First-principles data

DFT-HSE06 predicts that C on Si's site near the interface of nitrided SiO2 on 4H-SiC(11-20) (3.7 Å into the 4H-SiC from interface 2, at a site bonded to 4 C) (remark: one site in one model) has a total spin magnetisation in charge state -1 of 1 Bohr magnetons, a shortest bond length of the C atom, to C, charge state -1 of 1.561 Å, an IAO-based partial atomic charge on C at total charge -1 of -0.02 e and a maximum Hirshfeld spin moment on a single atom (C), charge state -1 of 0.45 Bohr magnetons.